First-principles data

AlGa$_7$N$_5$As$_3$ (Cm, monoclinic), neutral As vacancy (V$_{\mathrm{As}}$) (site 3 of 3), 32-atom simulation cell; BEEF-vdW; density of states within about 0.4 eV of the Fermi level 0.132 states/eV per atom
NiAl8 (I4/mmm), Si substituting for Al (next to 11 Al and 1 Ni), 1 in 24; revTPSS; density of states within about 0.4 eV of the Fermi level 0.393 states/eV per atom
Y$_3$Ca$_2$LiS$_6$ (C2/m, monoclinic); r2SCAN meta-GGA; density of states within about 0.4 eV of the Fermi level 0.296 states/eV per atom; shear modulus (Hill average) 46.78 GPa; Young's modulus (Hill average) 114.8 GPa; energy of mixing from CaYS2 and LiYS2 in the R-3m structure -5.788 meV/atom; Poisson's ratio (Hill average) 0.227; longitudinal speed of sound in a polycrystal 6.133 km/s
AgRhMg$_6$ (C2/m, monoclinic), In-for-Mg substitution (In$_{\mathrm{Mg}}$) (13-fold site), 1 in every 24 substituted; r2SCAN meta-GGA; density of states within about 0.4 eV of the Fermi level 0.308 states/eV per atom
CuSe (Cmcm), Br substituting for Se (4-fold site), 1 in 18; r2SCAN meta-GGA; density of states within about 0.4 eV of the Fermi level 0.417 states/eV per atom
In2GaPBi2 (F222); PBEsol+D3; density of states within about 0.4 eV of the Fermi level 0.132 states/eV per atom
TiMo5Al2 (P-4m2), Cd substituting for Al, 1 in 8; HSEsol; density of states within about 0.4 eV of the Fermi level 0.460 states/eV per atom
Nb$_3$B$_2$ (P4/mbm, tetragonal), Ga-for-B substitution (Ga$_{\mathrm{B}}$), 1 in every 12 substituted; SCAN+rVV10; density of states within about 0.4 eV of the Fermi level 0.314 states/eV per atom
Ag2V3S6Te (P-62m); OFR2; density of states within about 0.4 eV of the Fermi level 0.457 states/eV per atom
IrAl3 (P63/mmc), In substituting for Al (3-fold site), 16.7% In; MS-PBEl; density of states within about 0.4 eV of the Fermi level 0.246 states/eV per atom
AlPd$_2$Ba (R-3m, rhombohedral), Zn-for-Al substitution (Zn$_{\mathrm{Al}}$), 1 in every 8 substituted; HSE06 hybrid DFT; density of states within about 0.4 eV of the Fermi level 0.386 states/eV per atom
VTi$_2$Ge$_6$ (C222, orthorhombic), neutral Ti vacancy (Vac$_{\mathrm{Ti}}$), 36-atom simulation cell; DFT (PBEsol); density of states within about 0.4 eV of the Fermi level 0.456 states/eV per atom